triclinic barium zinc plutonium oxide Ba4ZnPu3O12 (space group P-1) was studied in DFT (r2SCAN), where its nearest-neighbour bond length d(Pu–O) equals 2.05 Å, its nearest-neighbour bond length d(Zn–O) equals 2.07 Å and its nearest-neighbour bond length d(Ba–O) equals 2.78 Å.

Within DFT (r2SCAN), orthorhombic titanium oxide Ti4O (space group Pmmm) is found to have a plasma energy ħω_p of 2.96 eV, an rms band velocity at the Fermi level of 2.66 ×10⁵ m/s, a resistivity–mean free path product (ρλ) of 16.2 ×10⁻¹⁶ Ω m², a minimum plasma energy ħω_p of 1.99 eV, a max. plasma freq. of 3.76 eV and a ρ × λ (best axis) of 10.8 ×10⁻¹⁶ Ω m².

hexagonal titanium gold carbide Ti4AuC3 (space group P63/mmc) was studied in DFT (r2SCAN), where its reflectivity at 450 nm equals 47 %, its reflectivity at 550 nm equals 45 %, its reflectivity at 633 nm equals 53 % and its reflectivity at 650 nm equals 53 %.

Within DFT (r2SCAN), GdCm(PO4)2 (space group I-4m2) is found to have an average volume per atom of 13 Å3/atom.

Within DFT (r2SCAN), tetragonal YSc2Au2 intermetallic (space group P4/mbm) is found to have a plasma energy ħω_p of 2.47 eV, an rms band velocity at the Fermi level of 2.00 ×10⁵ m/s, a resistivity–mean free path product (ρλ) of 18.0 ×10⁻¹⁶ Ω m², a minimum plasma energy ħω_p of 2.31 eV, a max. plasma freq. of 2.78 eV and a ρ × λ (best axis) of 16.1 ×10⁻¹⁶ Ω m².

Within DFT (r2SCAN), Y3Ni8In (space group R3m) is found to have a smallest nickel–nickel separation d_min of 2.48 Å, a nearest-neighbour bond length d(Y–Ni) of 2.85 Å and a nearest-neighbour bond length d(Ni–In) of 2.87 Å.

triclinic C16H16N2O2 (space group P-1) was studied in r²SCAN+rVV10, where its mean Bader charge on carbon atoms equals 0.22 e, its mean Bader charge on hydrogen atoms equals 0.10 e, its mean Bader charge on oxygen atoms equals -1.24 e and its mean Bader charge on nitrogen atoms equals -1.35 e.

Within DFT (r2SCAN), monoclinic Sr2TiO(PO4)2 (space group Cc) is found to have a mean Bader charge on strontium atoms of 1.70 e, a mean Bader charge on titanium atoms of 2.38 e, a mean Bader charge on phosphorus atoms of 3.87 e and a mean Bader charge on oxygen atoms of -1.50 e.